Computed values

- Cs3Pr2PmS6 [C2/m], Pr on Cs's site, site 2a at 0 0 0, in the growth that favours it most: r²SCAN+rVV10 with HSE06 band edges (remark: further charges may be stable) ΔH$_{f}$ (E$_{F}$ = E$_{VBM}$ + E$_{g}$/2) -0.10 eV
- marrite (AgPbAsS$_{3}$), Tl substitutional on Pb ($\mathrm{Tl_{Pb}}$): HSE06 hybrid DFT (remark: further charges may be stable) trap level E$_{t}$ − E$_{v}$ (+/-) 0.35 eV, trap depth E$_{c}$ − E$_{t}$ (+/-) 1.74 eV
- rock-salt barium oxide [Fm-3m], K substitutional on Ba ($\mathrm{K_{Ba}}$): r²SCAN with HSE06 band edges (remark: further charges may be stable) no. of unpaired electrons for defect charge 0 1, no. of unpaired electrons for defect charge -1 0.00
- Bi2(SO4)3 [R-3], (0001) surface, ending in Bi over 3 O, from the bulk band edges: r2SCAN meta-GGA EA 2.60 eV
- cassiterite (tin dioxide), Si substitutional on Sn ($\mathrm{Si_{Sn}}$): r²SCAN with HSE06 band edges zero-phonon line (ZPL) for electron capture at q = +1 2.11 eV, E$_{rel}$ (e⁻ capture at q = +1) 1.00 eV, average phonon energy ⟨ħω⟩ for electron trapping at a defect of charge +1 60 meV, lower-bound Huang-Rhys factor for capture of an electron by the defect with charge +1 16.6, classical electron capture barrier ΔE$_{b}$ (initial charge +1) 0.31 eV, luminescence peak if a centre of charge +1 captures an electron radiatively 1.12 eV
- CaAl2Si2-type BaMg$_{2}$As$_{2}$ [P-3m1], (10-10) surface plane, top layer a half-occupied layer of Ba, then MgAs, from the bulk band edges: HSE06 hybrid DFT E$_{vac}$ − E$_{VBM}$ 3.14 eV
- Cu2Te2O5Cl2 [P-4], (001) surface, ending in Cu2O2 over 2 Cl: r2SCAN meta-GGA E$_{CBM}$ − E$_{SS}$ (lowest unoccupied surface state) 0.30 eV, direction-averaged surface stress (tensile positive) 0.1 N/m
- monoclinic TaWS$_{4}$ [Pm]: r²SCAN+rVV10 exfoliation energy 24.4 meV/Å^2, energy of exfoliation 75 meV/atom, Fermi-level DOS of the isolated layer 0.34 per eV per atom, Φ$_{monolayer}$ 6.02 eV, layer thickness between outermost atomic planes 3.12 Å
- Sn2Te3 [R-3m]: r²SCAN+rVV10 exfoliation energy 21.3 meV/Å^2, energy of exfoliation 66 meV/atom, E$_{exf}$ (lower-energy stacking) 22.7 meV/Å^2, Fermi-level DOS of the isolated layer 0.51 per eV per atom, Φ$_{monolayer}$ 4.92 eV
- CaY2Se2S2 [P2/m], (001) surface, ending in half a plane of Ca over Se, from the bulk band edges: HSE06 hybrid DFT EA 1.64 eV
- baddeleyite-type tantalum oxynitride, Ni substitutional on Ta ($\mathrm{Ni_{Ta}}$), in the growth that favours it most: r²SCAN with HSE06 band edges (remark: further charges may be stable) ΔH$_{f}$ (E$_{F}$ = E$_{VBM}$ + E$_{g}$/2) 6.34 eV
- orthorhombic Y$_{3}$Co$_{2}$Ge$_{3}$ [Cmcm], neutral Ge monovacancy ($\mathrm{V_{Ge}}$), site 8f at 0 0.12 0.04, Ge-rich: r2SCAN meta-GGA energy of formation 2.83 eV
- Co2Fe0.75Ta0.25Ga [Fm-3m], random alloy: r2SCAN meta-GGA ΔE$_{f}$ -0.26 eV/atom
- Cd2Si2AsP3 [C2], Si vacancy: r²SCAN with HSE06 band edges (remark: further charges may be stable) zero-phonon line (ZPL) for electron capture at q = +1 1.26 eV, E$_{rel}$ (e⁻ capture at q = +1) 0.51 eV, average phonon energy ⟨ħω⟩ for electron trapping at a defect of charge +1 26 meV, lower-bound Huang-Rhys factor for capture of an electron by the defect with charge +1 19.5, classical electron capture barrier ΔE$_{b}$ (initial charge +1) 0.28 eV, luminescence peak if a centre of charge +1 captures an electron radiatively 0.75 eV
- cubic ruthenium diselenide [Pa-3], Cl substitutional on Se ($\mathrm{Cl_{Se}}$), in the growth that favours it most: r²SCAN with HSE06 band edges E$_{f}$(q = +1, E$_{F}$ = E$_{VBM}$) -0.06 eV, E$_{f}$(q = 0, E$_{F}$ = E$_{VBM}$) 1.12 eV, E$_{f}$(q = -1, E$_{F}$ = E$_{VBM}$) 3.02 eV
- monoclinic Sc$_{4}$Te$_{5}$Se [C2/m], (100) surface plane, top layer ScTe$_{2}$, then Sc$_{2}$TeSe: r²SCAN+rVV10 WF 5.00 eV